DFT results

When the (110) surface of Hf4CuZn3 in P4/mmm (11.4 Å film) is calculated with DFT-HSE06 (remark: doubtful: it includes the strain energy of another functional's geometry), the surface formation energy is 1.90 J/m^2. When the BaCd(110) surface in Pm-3m, #221 (5.9 Å slab) is calculated with DFT (LDA) (remark: doubtful: it includes the strain energy of another functional's geometry), the surface formation energy is 0.51 J/m^2. We ran DFT-r2SCAN on the LaPt2PdSi2(10-10) surface in P-3m1, #164 (10.9 Å slab) and found that its surface formation energy is 1.67 J/m^2. We ran r²SCAN+D3(BJ) on the (010) surface of Y2Rh2In in Immm (11.6 Å film) and found that its surface formation energy is 1.75 J/m^2. When the Cs2SnBrI3(100) surface in Immm, #71 (14.4 Å slab) is calculated with r²SCAN+D3(BJ) (remark: doubtful: the k-mesh, or the interpolation on it, may be too coarse), the surface formation energy is 0.13 J/m^2. We ran MS0 on the CuIn2PSe2(100) surface in I-4m2, #119 (10.3 Å slab) (remark: doubtful: it includes the strain energy of another functional's geometry) and found that its surface formation energy is 0.54 J/m^2. When the (11-20) surface of HfTi2C2 in R-3m (6.3 Å film) is calculated with SOGGA (remark: doubtful: it includes the strain energy of another functional's geometry), the surface formation energy is 3.14 J/m^2. When the Co4Pt2Cu(11-20) surface in R-3m, #166 (3.9 Å slab) is calculated with optB88-vdW (remark: doubtful: it includes the strain energy of another functional's geometry), the surface formation energy is 2.40 J/m^2. We ran PET-OMat-S (machine-learned potential) on the MgZrAl(10-10) surface in P-62m, #189 (6.8 Å slab) and found that its surface formation energy is 1.41 J/m^2. We ran PET-OMat-S (machine-learned potential) on the (010) surface of ZrAuAl2 in Cmcm (15.3 Å film) and found that its surface formation energy is 1.54 J/m^2. When the Ru3Ir(100) surface in Imm2, #44 (4.1 Å slab) is calculated with DFT-r2SCAN, the surface formation energy is 3.34 J/m^2. When the (100) surface of SrIr2Si2 in I4/mmm (12.3 Å film) is calculated with DFT (LDA) (remark: doubtful: it includes the strain energy of another functional's geometry), the surface formation energy is 1.92 J/m^2. When the HfNbIn(110) surface in I4mm, #107 (7.5 Å slab) is calculated with DFT-PBEsol, the surface formation energy is 1.81 J/m^2. When the (10-11) surface of D024 ZrPd3 in P63/mmc (9.7 Å film) is calculated with PET-OMat-S (machine-learned potential), the surface formation energy is 1.90 J/m^2. When the (100) surface of Mg6AgAl in I4/mmm (4.5 Å film) is calculated with DFT-PBEsol, the surface formation energy is 0.81 J/m^2. We ran r²SCAN+D3(BJ) on the Fr2RbSb(0001) surface in P63/mmc, #194 (18.0 Å slab) and found that its surface formation energy is 0.17 J/m^2. When the SrZnAsF(100) surface in P4/nmm, #129 (8.1 Å slab) is calculated with DFT (LDA) (remark: doubtful: it includes the strain energy of another functional's geometry), the surface formation energy is 0.79 J/m^2. When the Cs2NbSeCl5(100) surface in I4mm, #107 (7.3 Å slab) is calculated with HSE12 (remark: doubtful: it includes the strain energy of another functional's geometry), the surface formation energy is 0.07 J/m^2. We ran HISS on the YGe3(110) surface in Cmcm, #63 (7.8 Å slab) (remark: doubtful: it includes the strain energy of another functional's geometry) and found that its surface formation energy is 1.14 J/m^2. When the Bi3TeSe3(010) surface in P21/m, #11 (8.1 Å slab) is calculated with DFT-r2SCAN, the surface formation energy is 0.19 J/m^2. We ran r²SCAN+rVV10 on the SiC(010) surface in Amm2, #38 (15.7 Å slab) and found that its surface formation energy is 2.70 J/m^2. Experiment gives SiC (hexagonal, P63mc) a mean surface energy of 3 J/m². We ran DFT (LDA) on the SrP2(001) surface in P21/c, #14 (11.9 Å slab) (remark: doubtful: it includes the strain energy of another functional's geometry) and found that its surface formation energy is 0.82 J/m^2. We ran PET-OMat-S (machine-learned potential) on the (001) surface of ScZnIn2 in Cmcm (12.4 Å film) and found that its surface formation energy is 0.62 J/m^2. When the Nb4MoGe3(101) surface in I4/mcm, #140 (11.3 Å slab) is calculated with DFT-PBEsol, the surface formation energy is 2.15 J/m^2. When the Mg3Rh2Cu(101) surface in P4/mmm, #123 (11.9 Å slab) is calculated with DFT-PBEsol, the surface formation energy is 1.76 J/m^2. When the Nb5Se4(110) surface in I4/m, #87 (7.0 Å slab) is calculated with r²SCAN+SOC (remark: doubtful: it includes the strain energy of another functional's geometry), the surface formation energy is 0.73 J/m^2. We ran DFT (LDA) on the (001) surface of Au2Al in Pnma (4.4 Å film) (remark: doubtful: it includes the strain energy of another functional's geometry) and found that its surface formation energy is 1.57 J/m^2. When the InGeTe3(010) surface in P21/m, #11 (4.2 Å slab) is calculated with DFT-PBEsol, the surface formation energy is 0.26 J/m^2. When the Y2FeC2(001) surface in C2/m, #12 (11.3 Å slab) is calculated with DFT-r2SCAN, the surface formation energy is 1.94 J/m^2. When the Cu2SnBi(10-10) surface in P-3m1, #164 (11.0 Å slab) is calculated with MACE-MPA-0 (machine-learned potential), the surface formation energy is 0.52 J/m^2. When the Ti5Co6Zn(001) surface in Immm, #71 (12.4 Å slab) is calculated with DFT-PBEsol, the surface formation energy is 2.25 J/m^2. We ran PET-MAD-S 1.6 (machine-learned potential) on the TiTa5(001) surface in P21/m, #11 (16.0 Å slab) and found that its surface formation energy is 2.79 J/m^2.